Calculated properties

At the DFT (r2SCAN) level, silica in P3_121 (low-quartz structure, uniaxial strain ⊥ (10-10), laterally clamped) shows an E_strain at tensile strain ε = 1.2% of 0.4 meV/atom, an E_strain at tensile strain ε = 3% of 2.8 meV/atom, an E_strain at tensile strain ε = 6% of 11.4 meV/atom, an E_strain at tensile strain ε = 7.5% of 18.7 meV/atom, an E_strain at tensile strain ε = 9% of 29.0 meV/atom and an E_strain at tensile strain ε = 12% of 59.4 meV/atom.
According to DFT (r2SCAN), ordered Al-for-Si substitution (1 per 16 Si sites) in silicon in Fd-3m (neutral Si15Al supercell, space group F-43m, (111)[11-2] shear, all other stress components relaxed) has a strain energy at 1.4% shear strain of 0.5 meV/atom, a strain energy at 3.5% shear strain of 3.0 meV/atom, a strain energy at 7% shear strain of 12.3 meV/atom, a strain energy at 10.5% shear strain of 28.3 meV/atom, a strain energy at 14% shear strain of 50.4 meV/atom and a strain energy at 17.5% shear strain of 78.2 meV/atom.
According to DFT (r2SCAN), molybdenum disilicide in I4/mmm (C11b-type, [001] tensile loading, transverse and shear stresses relaxed) (remark: past the first instability in r2SCAN) has an E_strain at tensile strain ε = 10% of 155.2 meV/atom, an E_strain at tensile strain ε = 12.5% of 223.0 meV/atom, an E_strain at tensile strain ε = 15% of 295.6 meV/atom, an E_strain at tensile strain ε = 17.5% of 370.5 meV/atom, an E_strain at tensile strain ε = 20% of 445.4 meV/atom and an E_strain at tensile strain ε = 22.5% of 518.3 meV/atom.